Computed values

Calculations on YAgP (P-6m2) with SevenNet-0 (machine-learned potential) yield an enthalpy of formation of -0.8 eV/atom. Calculations on orthorhombic MoNi3 (Pmmm) with DFT (r2SCAN) yield an enthalpy of formation of 0.0 eV/atom. With hybrid DFT (HSE06), we obtain for orthorhombic PdSi2P3 (Imm2) (remark: doubtful: it includes the strain energy of another functional's geometry) an enthalpy of formation of -0.3 eV/atom. With DFT (PBEsol), we obtain for monoclinic Li2CrOCl5 (Cm) an enthalpy of formation of -1.4 eV/atom. Calculations on ZrTi3C2 (Pm) with r2SCAN+SOC yield an enthalpy of formation of -0.7 eV/atom. With r2SCAN+rVV10, we obtain for orthorhombic ordered Sn0.4Ge0.6Se0.2Te0.8 (Imm2) an enthalpy of formation of -0.1 eV/atom. Calculations on Cu2ZrP2 (P-3m1) with TPSS (remark: doubtful: it includes the strain energy of another functional's geometry) yield an enthalpy of formation of -0.6 eV/atom. With DFT (r2SCAN), we obtain for orthorhombic Pt2IrZn (Cmmm) an enthalpy of formation of -0.3 eV/atom. With PET-OMAD-S+D3(BJ) (machine-learned potential), we obtain for rhombohedral ordered Cd0.4Zn0.6Se0.2Te0.8 (R3m) an enthalpy of formation of -0.3 eV/atom. With TM, we obtain for cubic Ca3GeO5 (P-43m) an enthalpy of formation of -2.6 eV/atom. With PET-OMat-S (machine-learned potential), we obtain for cubic MgCu4Al (F-43m) an enthalpy of formation of -0.1 eV/atom. Calculations on orthorhombic ordered ZnSe0.5Te0.5 (Pmc2_1) with DFT (r2SCAN) yield an enthalpy of formation of -0.7 eV/atom.